crystal & symmetry & case & theory & remark & l = 1 component of the spin population in the atom's PAW sphere [electrons] \\
\hline
α-quartz silica & P3$_{2}$21 & C-Sn pair (C$_{O}$–Sn$_{Si}$), charge -1, spin 1/2, about C1 symmetry, nucleus: O with 1 Si at 1.58 Å and 1 Sn at 1.96 Å, 3.31 Å from the atom with the most spin & HSE06 & - & 0.009 \\
hafnium silicate & I4$_{1}$/amd & P atom occupying a Si lattice site (P$_{Si}$), charge -2, spin 1/2, about C1 symmetry, nucleus: O with 1 P at 1.68 Å and 2 Hf at 2.09 to 2.19 Å, 1.68 Å from the atom with the most spin & HSE06 & this charge is never the stable one & 0.076 \\
zincite (zinc oxide) & - & vacancy on the Zn sublattice (V$_{Zn}$), charge 0, spin 1, about Cs symmetry, nucleus: O with 4 Zn at 1.95 to 1.99 Å, 3.02 Å from the atom with the most spin, mean of 2 alike & HSE06 & - & 0.030 \\
HfZrO4 & Pc & Al on Hf's site next to a vacancy of O, polar orthorhombic phase, Hf and Zr in alternate (001) planes, charge +2, spin 1/2, on the O site with 2 Hf and 2 Zr at a mean 2.19 Å, about C1 symmetry, nucleus: O with 1 Al at 1.96 Å, 1 Hf at 2.05 Å and 1 Zr at 2.19 Å, 2.39 Å from the atom with the most spin & HSE06 & - & 0.152 \\
IGZO & P2/m & N-Si pair (N$_{O}$–Si$_{Ga}$), Ga and Zn ordered in rows, charge +1, spin 1/2, on the O site with 2 Ga and 2 Zn at a mean 2.03 Å, about C1 symmetry, nucleus: N with 1 Si at 1.76 Å, 1 Ga at 1.99 Å and 1 Zn at 2.04 Å, part of the defect and with the most spin & HSE06 & - & 0.544 \\
wurtzite AlN & P63mc & B on Al's site, charge +1, spin 1/2, about Cs symmetry, nucleus: N with 3 Al at 1.88 to 1.90 Å, with the most spin & HSE06 & - & 0.511 \\
β-silicon nitride & - & Si-O pair (Si$_{N}$–O$_{i}$), charge 0, spin 1/2, on the N site with 3 Si at a mean 1.74 Å, about C1 symmetry, nucleus: O with 2 Si at 1.63 to 1.65 Å, part of the defect, 2.8 Å from the atom with the most spin & HSE06 & this charge is never the stable one & 0.027 \\
monoclinic hafnium oxide & - & C-Si pair (C$_{O}$–Si$_{Hf}$), charge +3, spin 1/2, on the O site with 3 Hf at a mean 2.08 Å, about C1 symmetry, nucleus: O with 1 C at 1.33 Å and 2 Hf at 2.11 to 2.32 Å, 1.33 Å from the atom with the most spin & HSE06 & - & 0.092 \\
α-alumina & R-3c & vacancy on the Al sublattice (V$_{Al}$), charge +1, spin 1, about C1 symmetry, nucleus: O with 4 Al at 1.86 to 1.99 Å, 2.3 Å from the atom with the most spin & HSE06 & the state is in doubt & 0.108 \\
Si2N2O & Cmc21 & O on N's site next to a vacancy of Si, charge -2, spin 1/2, about C1 symmetry, nucleus: N with 2 Si at 1.64 Å, 2.73 Å from the atom with the most spin & HSE06 & - & 0.126 \\
rutile titanium dioxide & - & Al-vacancy pair (Al$_{Ti}$–V$_{O}$), charge 0, spin 1/2, about C1 symmetry, nucleus: O with 1 Al at 1.76 Å and 2 Ti at 1.84 to 2.01 Å, 2.01 Å from the atom with the most spin & HSE06 & - & -0.003 \\
boron nitride & F-43m & C atom occupying a B lattice site (C$_{B}$), charge 0, spin 1/2, about C3v symmetry, nucleus: N with 1 C at 1.46 Å and 3 B at 1.56 to 1.60 Å, 1.46 Å from the atom with the most spin, mean of 3 alike & HSE06 & this charge is never the stable one & -0.011 \\
m-zirconia & - & Fe atom occupying a Zr lattice site (Fe$_{Zr}$), charge +1, spin 5/2, about C1 symmetry, nucleus: O with 1 Fe at 1.80 Å and 2 Zr at 2.17 to 2.21 Å, 1.8 Å from the atom with the most spin & HSE06 & - & 0.095 \\
rutile tin dioxide & - & N-H pair (N$_{O}$–H$_{i}$), charge +1, spin 1/2, about Cs symmetry, nucleus: N with 3 Sn at 2.10 to 2.13 Å, part of the defect and with the most spin & HSE06 & a lower, rearranged state exists & 0.590 \\
α-gallium nitride & - & As atom occupying a Ga lattice site (As$_{Ga}$), charge +1, spin 1/2, about C3v symmetry, nucleus: N with 3 Ga at 1.93 Å and 1 As at 2.16 Å, with the most spin & HSE06 & this charge is never the stable one & 0.237 \\